Computed values

TaSr2SbO6 (space group I4/m) by HSE06 => theoretical band gap 2.71 eV
BiYBa2O6 (space group I4/m) by HSE06 => theoretical band gap 3.76 eV
PdCs2S2 (space group Immm) by HSE06 => theoretical band gap 2.21 eV
GaLiS2 (space group Pna21), start: r²SCAN by GW (G0W0 from r2SCAN) => theoretical band gap 4.95 eV [expt.: band gap = 4.15 eV]
ClF3 (space group P1) by HSE06 => theoretical band gap 4.73 eV
LaRhPb (space group P-62m) by PBE => theoretical band gap 0.00 eV
Na4Te2CO3 (space group P-6m2) by r2SCAN => theoretical band gap 1.13 eV
RbSbF6 (space group Fm-3m) by HSE06 => theoretical band gap 8.04 eV